Calculated properties

Formula & Space group & System & Theory & Remark & Result \\
\hline
product complex (PC) for the ligand exchange GaF3(g) + SiCl4(g) → GaClF2(g) + SiCl3F(g) & - & 2S+1 = 1 & ωB97M-V//ωB97X-D3(BJ) & not checked against measurements & H_rel (298 K, separated reactants as zero) -123.4 kJ mol⁻¹ \\
zinc-blende InAs & F-43m & Gd on In's site, neutral, 1e20 defects/cm³ & r²SCAN + T-matrix and Boltzmann transport & this method missed its lab check; the host's gap nearly or wholly closes in this functional & average phonon-defect scattering rate at 0.5 THz due to the mass difference only 0.0095 ns⁻¹; average phonon-defect scattering rate at 1 THz due to the mass difference only 0.36 ns⁻¹; average phonon-defect scattering rate at 1.5 THz due to the mass difference only 7.6 ns⁻¹; average phonon-defect scattering rate at 2 THz due to the mass difference only 4.0 ns⁻¹ \\
gaseous CrCl3 & - & name: chromium trichloride & binary-encounter-Bethe (BEB) theory on G0W0 levels//ωB97X-D3(BJ) & not checked against measurements & total electron ionization cross section at 100 eV 12.9 Å²; total electron ionization cross section at 200 eV 10.3 Å²; total electron ionization cross section at 500 eV 6.13 Å²; total electron ionization cross section at 1000 eV 3.74 Å² \\
reaction NiCp2* → Ni(cyclo[CCHCHCHCH])(Cp)* + H* on Ni/Si-terminated NiSi(111) precovered with 5.2 Cl per nm² & - & slab area 1.54 × 10⁻¹⁴ cm² per cell & harmonic transition-state theory on RPBE//rev-vdW-DF2 & the layer rearranges into a higher form than its reference, and a lower one may exist; the search may have missed a lower arrangement of the layer; may be too fast, as any rise to the separated fragments isn't counted; the reactant is unbound in this method, so this means little & log₁₀ of the forward rate constant kf (s⁻¹) at 200 °C 2.4; log₁₀ of the forward rate constant kf (s⁻¹) at 300 °C 4.4; log₁₀ of the forward rate constant kf (s⁻¹) at 400 °C 5.8 \\
amorphous In-Ga-Zn oxide (In:Ga:Zn = 3:2:1) & - & O atom (bonded to 2 Ga and 1 Zn at 1.85 to 2.07 Å), defect-free, quenched sample 5 & HSE06 on r²SCAN geometries & such values missed their lab check; a learned potential made the glass & ¹⁷O quadrupole coupling constant (C_Q) 5.91 MHz \\
aqueous-phase scission of the tantalum–oxygen bond in TaO(OH)2-OTaO(OH)2 (a molecular model for Ta2O5) by the HF2⁻ ion & - & no further explicit waters, etchant at 1 mol/L, a path on which the metal first binds the new group & ωB97M-V/SMD//B3LYP-D4 & this method missed its lab check; rough, as its top isn't a saddle; the metal has fewer neighbors than in many solids, so may react far more easily than its film; the metal may hold too few waters; with so few waters the barrier may be far off; ωB97M-V's barriers on metals are below measured ones; forms with a further bridge, which can be much lower, were left out & Δ‡G at 25 °C (greatest increase from the reactants or any preceding local minimum) 51.8 kJ mol⁻¹; log10 of the per-bond transition state theory rate in s⁻¹ at 25 °C in 1 M etchant 3.7 \\
elementary step cyclo[CH(O)CHCHCH2CHCH]* + O* -> cyclo[CH(O)CHCHCHCHCH]* + OH* on the Rh(100) surface & - & - & optB88-vdW//rev-vdW-DF2 & not checked against measurements & reaction energy E_rxn, non-interacting separate adsorbates -0.40 eV \\
reaction [Sn(C2H6O7P2)(H2O)3](aq) ⇌ [Sn(C2H6O7P2)(OH)(H2O)]⁻(aq) + H2O + H⁺(aq) & - & ligand, in any protonation state: 1-hydroxyethane-1,1-diphosphonate & r²SCAN-D4/SMD//B3LYP-D4 with no outer waters and a literature proton hydration energy & the same calculation in ωB97M-V/SMD missed its lab check; the method's mean absolute error on like measurements is 4.0 log units & acid dissociation constant (pKa) at 25 °C 0.1 \\
In-Ga-O in the amorphous phase (In:Ga at. ratio 1:5) & - & Ga atom (bonded to 4 O; 2.88 Å from the defect) at interstitial H (charge -1; as H on metal; nearest metals Ga at 1.5 Å, Ga at 2.7 Å, Ga at 2.9 Å, In at 3.2 Å and Ga at 3.3 Å) & HSE06 on r²SCAN geometries & such values missed their lab check; a learned potential made the glass; usually not the lowest form at this charge; includes a lasting rearrangement of the glass & C_Q (e²qQ/h) of ⁷¹Ga -17.2 MHz \\
CH3C on the Al/Cu-terminated η2-CuAl(001) surface, with a the longest and b the shortest cell axis & - & - & rev-vdW-DF2 & this method missed its lab check & formation energy w.r.t. CH4(g) + H2(g) 2.16 eV \\
β-Ga2O3 & C2/m & Te on O's site, charge +1, spin 1/2, on the O site with 3 Ga at a mean 1.91 Å, about Cs symmetry, nucleus: Ga with 3 O at 1.82 to 1.83 Å and 1 Te at 2.51 Å, 2.51 Å from the atom with the most spin & DD-PBE0 on HSE06 geometries & this charge is never the stable one & CQ(⁶⁹Ga) 49.4 MHz; spin density integrated over the atom's Voronoi cell 0.003 electrons \\
I loss from adsorbed AlI3 to give AlI2* and I* on the Al/Ir termination of IrAl(110) after preadsorption of 7.8 Cl atoms nm⁻² & - & slab area 1.02 × 10⁻¹⁴ cm² per cell & harmonic transition-state theory on RPBE//rev-vdW-DF2 & the layer rearranges into a higher form than its reference, and a lower one may exist; the barrier may be too high, as the path starts above the reactants' lowest state; the saddle is mainly another motion than the bond's breaking; may be too fast, as any rise to the separated fragments isn't counted; the reactant is unbound in this method, so this means little & log₁₀ of the forward rate constant kf (s⁻¹) at 200 °C 6.5; log₁₀ of the forward rate constant kf (s⁻¹) at 300 °C 7.5; log₁₀ of the forward rate constant kf (s⁻¹) at 400 °C 8.3 \\
disilicon dinitride oxide & Cmc2_1 & boron–aluminum defect pair (B_{Si}–Al_{Si}), charge -1, spin 1/2, about C1 symmetry, nucleus: N with 1 B at 1.62 Å, 1 Si at 1.77 Å and 1 Al at 1.90 Å, with the most spin & HSE06 & - & ¹⁴N isotropic hyperfine coupling constant 28.3 MHz; nitrogen-14 anisotropic hyperfine parameter (A∥ − a)/2 39.2 MHz; CQ(¹⁴N) 4.84 MHz; quadrupole asymmetry parameter 0.47; spin density integrated over the atom's Voronoi cell 0.837 electrons; s-orbital spin population in the atom's PAW sphere 0.021 electrons \\
ZnF2(110) surface & - & ligand transfer F* + GaCl3 → Cl* + GaFCl2, which hands Cl to a top Zn atom (originally bonded to 5 F), periodic surface cell, 1.65 nm² in area & r²SCAN+rVV10 & - & zero-point energy correction to the pre-reaction adsorption energy 0.04 eV; zero-point energy correction to the reaction energy, from separated reactants to separated products -0.01 eV \\
In-Zn-O in the amorphous phase (In:Zn at. ratio 1:2) & - & Zn atom (neighbours O at 1.85, 1.90 and 1.91 Å; nearest metal Zn at 3.03 Å), defect-free, melt-quenched sample 7 & LAK ΔSCF on r²SCAN geometries & not checked against measurements; a learned potential made the glass & Zn 2p core-level shift (CLS) from the mean Zn binding energy in the pristine film 0.41 eV \\
alpha-aluminium oxide & - & iron at an interstitial site, q = +1, S = 3/2, n_def = 1×10²⁰ cm⁻³, without phonon–carrier scattering, orientational average & PBEsol (partly with r²SCAN force constants) + T-matrix and Boltzmann transport & the same calculation in r2SCAN missed its lab check on dopants that give free carriers; the defect's scattering is probably a little low; leaves out scattering by the defect's spin or reorientation; sensitive to a small gap between the defect's levels & lattice thermal conductivity κL at room temperature for a boundary mean free path of 20 nm 10.1 W/(m K); lattice thermal conductivity κL at room temperature for a boundary mean free path of 100 nm 15.2 W/(m K); lattice thermal conductivity κL at room temperature for a boundary mean free path of 1000 nm 21.7 W/(m K) \\
carbon-doped AlSb (F-43m) with a dopant concentration of 2.7×10²⁰ atoms/cm³ (1.56% of the antimony replaced) & - & ordered doping with neutral centers, lattice parameters constrained to undoped r2SCAN+rVV10 values, excluding spin-orbit coupling & TASK on r²SCAN geometries & not checked against measurements & shift of the valence band maximum on doping, referenced to the host atomic cores 0.031 eV; valence-band-edge spectral weight after doping 98 %; C contribution to the valence band maximum 0.4 %; CBM shift upon doping, with host-core alignment -0.005 eV; retained spectral weight at the conduction band minimum (CBM) 86 %; carbon character of the conduction band edge 2.6 % \\
reaction SiH3CH3* → CH3* + SiH3* on Ru/Si-terminated CsCl-type RuSi(110) precovered with 3.1 PF3 per nm² & - & slab area 0.97 × 10⁻¹⁴ cm² per cell & RPBE//rev-vdW-DF2 & the surface itself rearranges & ETS − E(separately adsorbed products) 0.71 eV; transition-state energy referenced to the vapour-phase reactant 1.18 eV; TS energy shift, covered minus clean surface, gas-referenced 0.58 eV \\
Si(100)-(2×1), with one H on each dimer atom & - & etch step (*Si)2(*SiH)SiF + HF(g) → (*Si)(*SiH)SiF2 + *SiH (HF breaking the Si-Si back bond; doped with P; P in place of a subsurface Si, two bonds from the site), 1.18 nm² cell & r²SCAN+rVV10 & a state is metallic, and so sensitive to the k-mesh & zero-point vibrational energy (ZPVE) correction to the barrier height from the adsorbed state -0.16 eV; ZPE correction to the transition-state energy relative to the separated reactants -0.09 eV; ZPE correction to E_ads (before reaction) 0.07 eV \\
gaseous ZnEt2(PMe3) & - & name: diethyl(trimethylphosphine)zinc & binary-encounter-Bethe (BEB) theory on Hartree-Fock orbitals with an ωB97M-V threshold & this method missed its lab check & maximum total electron-impact ionization cross section 26.5 Å² \\
baddeleyite (zirconium oxide) & - & hydrogen–yttrium defect pair (H_{i}–Y_{Zr}), charge -1, spin 1/2, about C1 symmetry, nucleus: O with 4 Zr at 2.15 to 2.26 Å, 3.87 Å from the atom with the most spin & r²SCAN on HSE06 geometries & this charge is never the stable one & e²qQ/h for ¹⁷O -0.54 MHz; spin density integrated over the atom's Voronoi cell 0.029 electrons \\
wurtzite GaN & P63mc & Ca on Ga's site next to Sn on Ga's site, charge 0, atom: Ca with 4 N at 2.21 to 2.26 Å, part of the defect & HSE06 ΔSCF on r²SCAN geometries & such values missed their lab check, which had only other elements & Ca 2p BE shift referenced to the calcium-on-gallium defect with charge -1 0.41 eV \\
amorphous Ga-Zn oxide (Ga:Zn = 1:1) & - & Zn atom (bonded to 4 O and 1 H; to 5 O without the defect; 1.89 Å from the defect) at an O vacancy with one H 2.2 Å away (charge -1; as H on metal; the missing O was bonded to 1 Ga and 3 Zn; the metals nearest to the vacant site are Zn at 1.5 Å, Zn at 1.9 Å, Zn at 2.1 Å, Ga at 2.3 Å and Ga at 3.4 Å) & r2SCAN & such values missed their lab check; a learned potential made the glass; the structure isn't a minimum in HSE06; metals trap two of the electrons; the sign means little, as η is near 1 & nuclear quadrupole coupling constant C_Q of ⁶⁷Zn -15.2 MHz; η (EFG) 0.96 \\
an O vacancy near the interface of monoclinic HfO2(001) on amorphous SiO2 & - & 0.7 Å into the monoclinic HfO2 from interface 1 & TASK & one site in one model; a metastable level in HSE06; the defect moves or rebonds away from this site; its rebonding leaves an atom further out short of a bond; the same calculation in HSE06 missed its lab check & (+1/0) charge transition level above the VBM of monoclinic HfO2 3.98 eV \\
rutile TiO2 & P42/mnm & Tc on Ti's site, charge -2, spin 3/2, about Cs symmetry, nucleus: O with 3 Ti at 1.87 to 2.03 Å, 4.58 Å from the atom with the most spin & r²SCAN on HSE06 geometries & this charge is never the stable one; in a test radical the isotropic part was over 25% off the all-electron value & isotropic hyperfine parameter a for ¹⁷O 1.41 MHz; electron–nuclear dipolar coupling constant T for ¹⁷O (A∥ = A_iso + 2T) -0.77 MHz \\
amorphous In-Ga oxide (In:Ga = 1:2) & - & Ga atom (bonded to 4 O at 1.83 to 1.86 Å), defect-free, quenched sample 3 & r2SCAN & such values missed their lab check; a learned potential made the glass & C_Q (e²qQ/h) of ⁷¹Ga 5.1 MHz; η (EFG) 0.50 \\
IGZO & P2/m & tungsten–tin defect pair (W_{In}–Sn_{Ga}), cation-ordered model, 6-fold O-coordinated In site, mean neighbour distance 2.19 Å, spin moment 1 μB at charge +3 and 2 μB at charge +2 & r2SCAN & the same atoms are lower as another defect; the pair isn't bound at some charges; such values missed their lab check & E_rel (q = +3, from the q = +2 geometry) 0.84 eV; S (q = +3, from the q = +2 geometry) 22; energy of the effective phonon mode at charge +3, 1D configuration coordinate for the +3/+2 transition 31 meV; energy of the effective phonon mode at charge +2, 1D configuration coordinate for the +3/+2 transition 29 meV; photoluminescence linewidth at 0 K for recombination of a valence-band hole with the defect in charge state +2 0.44 eV \\
cubic yttrium(III) oxide & Ia-3 & hydrogen–hafnium defect pair (H_{i}–Hf_{Y}), charge -1, C1 symmetry, atom: the defect's H, with 4 Y and 6 O as neighbours & r2SCAN & - & on-site force constant along the stiffest axis (all other atoms fixed) 5.02 eV/Å²; self-force constant along the middle principal axis with the rest of the lattice frozen 4.47 eV/Å²; smallest eigenvalue of the on-site force-constant matrix with all other atoms held fixed 3.10 eV/Å²; H − D isotopic difference in harmonic zero-point vibrational energy (ZPVE) 57 meV \\
second transition state in the aqueous cleavage of the Si-N bond of Si(NHSiH3)2(OH)-NHSiH3 (a cluster model of silicon nitride) by F⁻ with NH4⁺ & - & 3 further explicit waters, etchant at 1 mol/L, its parts already together, associative path; at this point: H transfer & ωB97M-V/SMD//B3LYP-D4 & - & Si(central)–N(leaving) Wiberg index 0.57; IAO-derived charge of the silicon center 1.77 e; IAO partial charge of the leaving nitrogen atom -1.03 e \\
reaction H2* + Cl* → HCl* + H* on Si-terminated tetragonal WSi2(112) precovered with 8.0 Cl per nm² & - & slab area 1.24 × 10⁻¹⁴ cm² per cell & optB88-vdW//rev-vdW-DF2 & the same calculation in rev-vdW-DF2 missed its lab check on clean surfaces' barriers; the surface itself rearranges; the layer rearranges into a lower form than its reference; the layer has a lower arrangement that the search missed; the barrier may be too high, as the path starts above the reactants' lowest state; may include a further rebuilding of the surface; DFT didn't follow the whole path & Ea relative to separately adsorbed reactants 1.52 eV \\
amorphous In-Ga-Zn-O (In:Ga:Zn = 1:4:1) & - & O atom (bonded to 1 In and 2 Ga; 3.11 Å from the defect) at interstitial H (charge +1; as a hydroxyl; nearest metals Ga at 2.3 Å, Ga at 2.4 Å, Ga at 2.7 Å, Ga at 3.0 Å and Ga at 3.0 Å) & r2SCAN & such values missed their lab check; a learned potential made the glass & ¹⁷O quadrupole coupling constant (C_Q) 2.99 MHz; η (EFG) 0.71 \\
amorphous In-Ga-Zn-O (In:Ga:Zn = 1:3:6) & - & O atom (bonded to 1 In and 3 Zn at 1.98 to 2.18 Å), defect-free, melt-quenched sample 8 & r2SCAN & such values missed their lab check; a learned potential made the glass & ¹⁷O quadrupole coupling constant (C_Q) 4.89 MHz; η (EFG) 0.43 \\